Cd₃Hg₂ZnTe₆ (space group #8)
functional: r²SCAN
shortest distance from Zn to its first shell of neighbours: 2.658 Å
longest distance from Zn to its first shell of neighbours: 2.709 Å